Calculated properties

| formula | space group | system | theory | phonon-limited resistivity at 300 K [μΩ cm] | mean free path of electrons at 300 K in r2SCAN, with any correction for spin-orbit coupling [nm] |
|---|---|---|---|---|---|
| Sc7B10S2 | P-6m2, No. 187 | spin-orbit: if heavy | phonons alone in r2SCAN, at 300 K | 17.03 | 9.7 |